We ran DFT (r2SCAN) on a Zn atom (neighbours O at 1.88, 1.92, 2.07 and 2.18 Å; H at 1.74 Å; nearest metal Zn at 2.72 Å; 1.74 Å from the defect) at an O vacancy holding two H (charge +1; as two H on metals; the missing O was bonded to 2 In and 2 Zn; nearest metals In at 2.0 Å, In at 2.2 Å, Zn at 2.2 Å, Zn at 2.3 Å and Ga at 3.4 Å) in low-density amorphous InGaZnO<sub>4</sub> (5.24 g/cm³) (remark: a learned potential made the glass; this form is never the stable one in HSE06) and found that its net s spin on the atom (in its PAW sphere) is -0.012 electrons, its net p spin on the atom (in its PAW sphere) is -0.001 electrons and its net d spin on the atom (in its PAW sphere) is 0.086 electrons.